First-principles data

wurtzite Al₀.₆₇Sc₀.₃₃N(0001) capacitor with short-circuited Pt(111) electrodes, 8 cation planes thick, ordered alloy with zigzag chains of the rarer cation, fcc Pt strained to fit the film, abrupt single-domain model, with Ti in place of the metal of the electrode's first plane at its top interface
functional: PBEsol on r²SCAN+rVV10 geometries
remark: not checked against measurements; an electrode reconstructed
up-minus-down polarization difference in n-type SBH, averaged over both electrodes: -0.18 eV
Eup − E_down per unit area: 2.92 J/m²

short-circuited Mo(110)/Pca2_1-Hf₀.₅Zr₀.₅O₂(001)/Mo(110) heterostructure, 8 cation planes thick, ordered alloy, bcc Mo strained to fit the film, abrupt single-domain model, polarization counted from cubic fluorite, with V in place of all the outermost cations and 1/2 O added for each outermost cation at its top interface
functional: RPBE on r²SCAN+rVV10 geometries
remark: not checked against measurements; sensitive to spin
up-minus-down polarization difference in n-type SBH, averaged over both electrodes: 0.16 eV

short-circuited TiN(111)/Hf₀.₅Zr₀.₅O₂(001)/TiN(111) capacitor with a polar Pca2_1 film and N-terminated electrodes, 8 cation planes thick, ordered alloy, rock-salt TiN strained to fit the film, abrupt single-domain model, polarization counted from cubic fluorite, with 1 O added for each outermost cation at its top interface
functional: TASK on r²SCAN+rVV10 geometries
remark: not checked against measurements; an electrode reconstructed; sensitive to spin
up-minus-down polarization difference in n-type SBH, averaged over both electrodes: -2.04 eV